First-principles data

- 3C-SiC [F-43m], Mg on Si's site, 3C polytype, charge 0, spin 1, about C3v symmetry, nucleus: C with 3 Si at 1.82 Å and 1 Mg at 2.04 Å, 3.44 Å from the atom with the most spin: DD-PBE0 on HSE06 geometries ¹³C Fermi contact term a -2.37 MHz, ¹³C anisotropic hyperfine parameter b (A∥ = a + 2b) -0.45 MHz, integrated spin magnetization in the atom's Voronoi volume 0.013 electrons